Simulation summary

W3Cr2N5 (space group P-6m2), neutral Cr vacancy, 40-atom cell
functional: DFT-HSE06
spin polarisation in the vicinity of the Fermi level: 6.22 %
total spin moment ms of the cell: 12.94 μB
largest on-site spin moment: 2.422 μB

Al5Cu2Ni2Co (110) (space group P4mm), film thickness 8.2 Å
functional: optPBE-vdW
remark: doubtful
spin polarisation in the vicinity of the Fermi level: -4.64 %

ZnMn2C (10-10) (space group P63/mmc), film thickness 4.9 Å
functional: DFT-PBEsol
remark: doubtful
spin polarisation in the vicinity of the Fermi level: 5.98 %

Sb2CrS6 (space group P-1), P at the S position (P_{S}) (next to 1 Cr and 2 Sb), site fraction 1/24
functional: rVV10
remark: doubtful: the average over energy may be far from the value at the Fermi level itself, and can even change the other way
spin polarisation in the vicinity of the Fermi level: -5.12 %

Ga2Fe3 (10-11) (space group R-3m), film thickness 4.2 Å
functional: DFT-PBEsol
remark: doubtful
spin polarisation in the vicinity of the Fermi level: -50.37 %

NpOS (space group P4/nmm), As at the S position (As_{S}), site fraction 1/8
functional: DFT-r2SCAN
remark: doubtful
spin polarisation in the vicinity of the Fermi level: 89.42 %

CuSO4 (101) (space group P-42c), film thickness 11.8 Å
functional: DFT-PBEsol
remark: doubtful
spin polarisation in the vicinity of the Fermi level: 3.63 %

C15 YbFe2 (space group Fd-3m)
functional: DFT-PBEsol
remark: 4f moments left out
spin polarisation in the vicinity of the Fermi level: -32.30 %
largest on-site spin moment: 1.676 μB

Cr6ScGe6 (10-11) (space group P6/mmm), film thickness 7.6 Å
functional: BEEF-vdW
remark: doubtful
spin polarisation in the vicinity of the Fermi level: 1.58 %
largest on-site spin moment: 2.720 μB

RhMnZr2 (110) (space group P4/mmm), film thickness 9.0 Å
functional: DFT-HSE06
spin polarisation in the vicinity of the Fermi level: -4.75 %
largest on-site spin moment: 3.776 μB

Mn8GaGe3 (space group Amm2)
functional: DFT-r2SCAN
spin polarisation in the vicinity of the Fermi level: -40.01 %
largest on-site spin moment: 3.991 μB

L12 InNi3
functional: DFT-PBEsol
remark: doubtful: the average over energy may be far from the value at the Fermi level itself, and can even change the other way
spin polarisation in the vicinity of the Fermi level: -27.87 %